First-principles data

RaSnF6 (R-3), neutral interstitial Li atom (Li_i), 24-site supercell, all Δμ = 0 relative to the elemental phases by rev-vdW-DF2 (remark: doubtful: it includes the strain energy of another functional's geometry) => formation enthalpy -1.11 eV
Rb2RuCl4Br2 (I4/mmm), (100) facet, thickness t = 14.2 Å by DFT-HSE06 => net magnetic moment μ 0.22 μB per atom